monoclinic C2H3CuO2 in P21/m by r²SCAN+rVV10 → density 2.80 g/cm³
tetragonal FeGa5 in I4/mcm by r2SCAN → bulk modulus 82 GPa
rhombohedral HgAsP in R3m by r²SCAN+rVV10 → electron density of states mass 0.93 m_e, effective density of conduction states at 300 K 2.2e+19 per cm³, distance to the next conduction band 1.39 eV, hole mass 0.32 m_e, hole density of states mass 2.0 m_e, effective density of valence states at 300 K 7e+19 per cm³
tetragonal Ba2PuHfN4 in P4mm by r2SCAN → magnetisation 0.31 T
monoclinic Ba2ZnSbAs in P21/m by r²SCAN+rVV10 shifted to the HSE06 gap → refractive index at 589 nm (at 48° from a) 3.44, refractive index at 589 nm (at 31° from c) 3.58, refractive index at 589 nm (along b) 4.04
Ti3Ni3N in Fd-3m by r2SCAN → nearest neighbours (Ti–N) 2.07 Å, nearest neighbours (Ni–Ni) 2.37 Å
tetragonal BaSrMn2O5 in P4/mmm by r²SCAN+U → elastic constant (C11) 274 GPa, elastic constant (C12) 129 GPa, elastic constant (C13) 61.1 GPa, elastic constant (C33) 186 GPa, elastic constant (C44) 74.1 GPa, elastic constant (C66) 131 GPa
monoclinic Li3NpSb2Se6 in C2/m by r2SCAN → largest spin moment within a sphere 3.73 μB
monoclinic SrSbAs in P21/m by r²SCAN+rVV10 → absorption of a small sphere in water (400 to 700 nm) 18 μm²/μm³, absorption of a small sphere in water (700 to 1350 nm) 3.5 μm²/μm³
orthorhombic Zr3FeIr2ZnAl2 in Amm2 by r2SCAN → electrons per atom (filled shells, Zr 4d) 3.1, band centre from the Fermi level (filled shells, Zr 4d) -2.57 eV, electrons per atom (filled shells, Fe 3d) 6.9, band centre from the Fermi level (filled shells, Fe 3d) -2.21 eV, electrons per atom (filled shells, Ir 5d) 8.0, band centre from the Fermi level (filled shells, Ir 5d) -3.16 eV
rhombohedral Y4Cu2ZnAl in R-3m by r2SCAN → states at the Fermi level per eV per atom of its element (Y 4d) 0.84, states at the Fermi level per eV per atom of its element (Cu 3d) 0.15, states at the Fermi level per eV per atom of its element (Zn 3d) 0.010, states at the Fermi level per eV per atom of its element (Al 3p) 0.60
SrCoWO6 in C2 by r²SCAN+U → mean spins with what they induce (Co) 1 μB